Computed values

hybrid DFT (HSE06) gives S incorporated on the O sublattice (S$_{O}$) in MgO (charge +3, spin 1/2, about C1 symmetry, nucleus: O with 6 Mg at 2.10 to 2.17 Å, 2.84 Å from the atom with the most spin) (remark: this charge is never the stable one) a smallest-magnitude principal value of the ¹⁷O hyperfine tensor of 1.96 MHz, an intermediate-magnitude principal value of the ¹⁷O hyperfine tensor of 2.12 MHz, a largest-magnitude principal value of the ¹⁷O hyperfine tensor of -40.6 MHz and a core-polarization contribution to the ¹⁷O isotropic hyperfine coupling constant of 12.0 MHz. hybrid DFT (HSE06) gives Os incorporated on the Si sublattice (Os$_{Si}$) in α-quartz SiO$_{2}$ [P3$_{2}$21, No. 154] (charge +2, spin 1, about C2 symmetry, nucleus: O with 1 Si at 1.72 Å and 1 Os at 1.77 Å, 1.77 Å from the atom with the most spin, mean of 2 alike) (remark: the ground state is unsure) a smallest-magnitude principal value of the ¹⁷O hyperfine tensor of 7.80 MHz, an intermediate-magnitude principal value of the ¹⁷O hyperfine tensor of -14.1 MHz, a largest-magnitude principal value of the ¹⁷O hyperfine tensor of -24.1 MHz and a core-polarization contribution to the ¹⁷O isotropic hyperfine coupling constant of 12.5 MHz. hybrid DFT (HSE06) predicts that Hg on Zr's site in monoclinic ZrO2 [P21/c] (charge -1, spin 1/2, about C1 symmetry, nucleus: O with 3 Zr at 2.15 to 2.24 Å and 1 Hg at 2.32 Å, 2.66 Å from the atom with the most spin) (remark: this charge is never the stable one) has a smallest-magnitude principal value of the ¹⁷O hyperfine tensor of -5.34 MHz, an intermediate-magnitude principal value of the ¹⁷O hyperfine tensor of -5.69 MHz, a largest-magnitude principal value of the ¹⁷O hyperfine tensor of -56.6 MHz and a core-polarization contribution to the ¹⁷O isotropic hyperfine coupling constant of 14.5 MHz. hybrid DFT (HSE06) gives the La-Al pair (La$_{Zr}$–Al$_{Zr}$) in HfZrO$_{4}$ [Pc, No. 7] (polar orthorhombic phase, Hf and Zr in alternate (001) planes, charge -1, spin 1/2, about C1 symmetry, nucleus: O with 1 Al at 1.87 Å, 1 O at 2.09 Å, 1 Hf at 2.12 Å and 1 La at 2.46 Å, 2.09 Å from the atom with the most spin) (remark: this charge is never the stable one) a smallest-magnitude principal value of the ¹⁷O hyperfine tensor of -1.07 MHz, an intermediate-magnitude principal value of the ¹⁷O hyperfine tensor of -1.76 MHz, a largest-magnitude principal value of the ¹⁷O hyperfine tensor of -219 MHz and a core-polarization contribution to the ¹⁷O isotropic hyperfine coupling constant of 61.9 MHz. hybrid DFT (HSE06) gives K incorporated on the Ga sublattice (K$_{Ga}$) in monoclinic Ga$_{2}$O$_{3}$ (charge +2, spin 2, on the Ga site with 4 O at a mean 1.84 Å, about C1 symmetry, nucleus: O with 2 Ga at 1.85 to 1.87 Å and 1 K at 2.29 Å, 3.77 Å from the atom with the most spin) (remark: a lower, rearranged state exists; the ground state is unsure) a smallest-magnitude principal value of the ¹⁷O hyperfine tensor of 8.50 MHz, an intermediate-magnitude principal value of the ¹⁷O hyperfine tensor of 8.53 MHz, a largest-magnitude principal value of the ¹⁷O hyperfine tensor of -67.3 MHz and a core-polarization contribution to the ¹⁷O isotropic hyperfine coupling constant of 21.5 MHz. hybrid DFT (HSE06) predicts that Zr incorporated on the Hf sublattice (Zr$_{Hf}$) in ferroelectric orthorhombic HfO$_{2}$ (charge -1, spin 1/2, about C1 symmetry, nucleus: O with 2 Hf at 2.02 to 2.07 Å and 1 Zr at 2.16 Å, 2.16 Å from the atom with the most spin) (remark: the electron may be partly the host's own) has a smallest-magnitude principal value of the ¹⁷O hyperfine tensor of 0.46 MHz, an intermediate-magnitude principal value of the ¹⁷O hyperfine tensor of 5.37 MHz, a largest-magnitude principal value of the ¹⁷O hyperfine tensor of 6.58 MHz and a core-polarization contribution to the ¹⁷O isotropic hyperfine coupling constant of -0.27 MHz. hybrid DFT (HSE06) gives the Ga-Cl pair (Ga$_{Al}$–Cl$_{O}$) in α-Al$_{2}$O$_{3}$ [R-3c, No. 167] (charge 0, spin 1/2, about C1 symmetry, nucleus: O with 3 Al at 1.81 to 1.93 Å and 1 Ga at 1.90 Å, 1.9 Å from the atom with the most spin) (remark: this charge is never the stable one) a smallest-magnitude principal value of the ¹⁷O hyperfine tensor of -136 MHz, an intermediate-magnitude principal value of the ¹⁷O hyperfine tensor of -136 MHz, a largest-magnitude principal value of the ¹⁷O hyperfine tensor of -194 MHz and a core-polarization contribution to the ¹⁷O isotropic hyperfine coupling constant of 13.6 MHz. hybrid DFT (HSE06) predicts that the As-As pair (As$_{Ge}$–As$_{Ge}$) in rutile GeO$_{2}$ [P4$_{2}$/mnm, No. 136] (charge +1, spin 1/2, about C2v symmetry, nucleus: O with 1 As at 1.88 Å and 2 Ge at 1.88 to 1.93 Å, 1.88 Å from the atom with the most spin, mean of 2 alike) (remark: this charge is never the stable one) has a smallest-magnitude principal value of the ¹⁷O hyperfine tensor of -72.0 MHz, an intermediate-magnitude principal value of the ¹⁷O hyperfine tensor of -72.4 MHz, a largest-magnitude principal value of the ¹⁷O hyperfine tensor of -115 MHz and a core-polarization contribution to the ¹⁷O isotropic hyperfine coupling constant of 10.2 MHz. hybrid DFT (HSE06) predicts that Os on Ti's site in tetragonal SrTiO3 [I4/mcm] (charge +3, spin 1/2, about C1 symmetry, nucleus: O with 1 Os at 1.87 Å, 1 Ti at 2.16 Å and 2 Sr at 2.81 to 2.82 Å, 1.87 Å from the atom with the most spin, mean of 2 alike) (remark: some of the distortion may be the host's own) has a smallest-magnitude principal value of the ¹⁷O hyperfine tensor of 10.1 MHz, an intermediate-magnitude principal value of the ¹⁷O hyperfine tensor of 10.7 MHz, a largest-magnitude principal value of the ¹⁷O hyperfine tensor of -41.7 MHz and a core-polarization contribution to the ¹⁷O isotropic hyperfine coupling constant of 14.0 MHz. hybrid DFT (HSE06) predicts that Ru incorporated on the Ti sublattice (Ru$_{Ti}$) in rutile (TiO$_{2}$) (charge +1, spin 3/2, about D2h symmetry, nucleus: O with 1 Ru at 1.96 Å and 2 Ti at 1.99 Å, 1.96 Å from the atom with the most spin, mean of 2 alike) has a smallest-magnitude principal value of the ¹⁷O hyperfine tensor of -0.48 MHz, an intermediate-magnitude principal value of the ¹⁷O hyperfine tensor of 5.05 MHz, a largest-magnitude principal value of the ¹⁷O hyperfine tensor of -5.96 MHz and a core-polarization contribution to the ¹⁷O isotropic hyperfine coupling constant of 3.28 MHz.